DFT results

Cu3Au-type Cu3Pt, point defect Sn_Pt, 1 in every 8 substituted | optB86b-vdW (remark: doubtful: it includes the strain energy of another functional's geometry) | substitution energy: 0.15 eV
beta-gallium selenide, point defect Mo_Ga, 1 in every 16 substituted | r2SCAN+D3(BJ) (remark: doubtful) | substitution energy: 3.14 eV
monoclinic HgCd2S3 (Cm, monoclinic), point defect Se_S (site 2 of 6), 1 in every 18 substituted | MS-B86bl (remark: doubtful: it includes the strain energy of another functional's geometry) | substitution energy: -0.02 eV
L12 SnPt3, point defect Sb_Sn, 1 in every 8 substituted | PET-OMat-S (machine-learned potential) | substitution energy: 0.92 eV